Q: What does r2SCAN meta-GGA give for the 119Sn Mössbauer effect in SnInZn2Pd4 (P4/mmm)?
A: The Sn isomer shift δ (vs. CaSnO3 or SnO2) is 1.40 mm/s, the electric quadrupole splitting at the tin nucleus is -0.07 mm/s, the Vzz at the Sn nucleus is 0.90 ×10²¹ V/m² and the asymmetry parameter of the electric field gradient at Sn is 0.00.

Task: estimate the r2SCAN+rVV10 result for the 119Sn Mössbauer effect in SnScTlCl6 (P312).
Answer: Sn isomer shift δ (vs. CaSnO3 or SnO2) 4.34 mm/s, electric quadrupole splitting at the tin nucleus -0.19 mm/s, Vzz at the Sn nucleus 2.30 ×10²¹ V/m² and asymmetry parameter of the electric field gradient at Sn 0.00

Task: estimate the r2SCAN+rVV10 result for the 119Sn Mössbauer effect in SnBa2SbS5 (Cmc2_1).
Answer: Sn isomer shift δ (vs. CaSnO3 or SnO2) 2.23 mm/s, electric quadrupole splitting at the tin nucleus 0.88 mm/s, Vzz at the Sn nucleus -9.54 ×10²¹ V/m² and asymmetry parameter of the electric field gradient at Sn 0.86

Task: estimate the r2SCAN meta-GGA result for the 119Sn Mössbauer spectrum of Rh2NbSn (I4/mmm).
Answer: Sn isomer shift δ (vs. CaSnO3 or SnO2) 1.32 mm/s, electric quadrupole splitting at the tin nucleus -0.81 mm/s, Vzz at the Sn nucleus 9.77 ×10²¹ V/m² and asymmetry parameter of the electric field gradient at Sn 0.00